{"compound": "Y6GaS4", "space_group": "Cmcm", "method": "r2SCAN+rVV10", "shear modulus μ [GPa]": 43, "Young modulus [GPa]": 111}